Relaxed structures from a DFT study of the reaction C2H2* → CHC* + H* on Ni-terminated δ-Ni2Si(100) (axes b < a < c) precovered with 19.1 Si per nm²

They can include metastable forms and reference structures, such as a clean host or a free molecule. Learned potentials proposed many of the starting structures, and made any amorphous part.

A slab (Ni48Si44), relaxed in rev-vdW-DF2 with the first 32 atoms held:
92
Lattice="10.2355 0 0 -0.551 10.2207 0 0 0 25" pbc="T T F"
Ni 0.311 1.679 6
Ni 7.85 4.234 6
Ni 5.154 6.789 6
Ni 2.457 9.344 6
Ni 4.737 0.949 6.646
Ni 2.041 3.504 6.646
Ni 9.58 6.059 6.646
Ni 6.883 8.614 6.646
Si 9.008 0.055 6.872
Si 6.311 2.61 6.872
Si 3.615 5.165 6.872
Si 0.918 7.72 6.872
Si 2.542 1.332 7.232
Si -0.155 3.887 7.232
Si 7.384 6.443 7.232
Si 4.687 8.998 7.232
Ni 8.507 2.226 7.459
Ni 5.81 4.782 7.459
Ni 3.114 7.337 7.459
Ni 0.417 9.892 7.459
Ni 6.777 0.401 8.104
Ni 4.081 2.956 8.104
Ni 1.384 5.511 8.104
Ni 8.923 8.067 8.104
Ni 0.762 2.154 8.508
Ni 8.3 4.709 8.508
Ni 5.604 7.264 8.508
Ni 2.907 9.819 8.508
Ni 9.268 0.329 9.154
Ni 6.571 2.884 9.154
Ni 3.874 5.439 9.154
Ni 1.178 7.994 9.154
Si 4.993 1.207 9.255
Si 2.306 3.791 9.334
Si 9.849 6.338 9.308
Si 7.153 8.893 9.373
Si 8.779 2.517 9.664
Si 6.061 5.082 9.694
Si 3.392 7.607 9.683
Si 0.674 10.167 9.729
Ni 2.809 1.612 9.891
Ni 0.124 4.172 9.927
Ni 7.646 6.72 9.93
Ni 4.955 9.265 9.937
Ni 7.291 0.867 10.648
Ni 4.484 3.532 10.639
Ni 9.408 8.548 10.634
Ni 1.916 6.037 10.697
Ni 7.834 4.217 11.016
Ni 0.145 1.611 11.099
Ni 2.418 9.232 11.07
Ni 4.995 6.638 11.202
Ni 4.754 0.954 11.539
Ni 1.983 3.41 11.626
Ni 9.603 6.017 11.614
Si 6.305 2.661 11.683
Ni 6.765 8.487 11.69
Si 0.894 7.644 12.038
Si 8.337 10.172 12.004
Si 2.568 1.232 12.101
Si 3.528 5.072 12.121
Si 7.399 6.295 12.144
Si 9.963 3.829 12.152
Si 4.547 8.982 12.156
Ni 0.43 9.855 12.505
Ni 8.412 2.247 12.809
Ni 5.829 4.767 12.886
Ni 3.028 7.421 12.95
Ni 8.883 8.075 13.119
Ni 6.65 0.372 13.205
Ni 4.098 2.863 13.173
Ni 1.393 5.345 13.177
Si 0.253 1.532 13.526
Si 5.12 6.837 13.668
Si 9.521 5.99 14.005
Si 4.454 0.73 14.13
Si 6.409 2.676 14.112
Si 1.804 3.189 14.099
Si 6.786 8.475 14.143
Si 2.08 9.347 14.073
Si 7.257 5.371 14.707
Si -0.35 9.514 14.781
Si 8.861 3.409 14.924
Si 8.463 0.948 14.985
Si 4.583 4.39 15.014
Si 2.778 5.961 15.029
Si 3.618 8.1 15.37
Si 3.457 2.369 15.6
Si 0.711 4.823 15.566
Si 8.522 7.577 15.559
Si 5.718 10.069 15.63
Si 6.631 3.674 16.335
